First-principles data

| formula | space group | system | functional | remark | result |
|---|---|---|---|---|---|
| monoclinic Na₅PuO₆ | #12 | phosphorus incorporated on the oxygen sublattice (site 1 of 2), 1 out of 18 | PBEsol+SOC | doubtful: the moment doesn't fit the electron count, so bands are partly filled on this k-mesh | net spin magnetic moment per cell 3.635 μ_B; highest spin moment of any atom 1.201 μ_B; maximum absolute site-resolved orbital moment m_orb 0.701 μ_B |
| rhombohedral SrB₂MnO₆ | #148 | nitrogen incorporated on the oxygen sublattice, 1 out of 24 | WC | doubtful | net spin magnetic moment per cell 11 μ_B; highest spin moment of any atom 2.744 μ_B |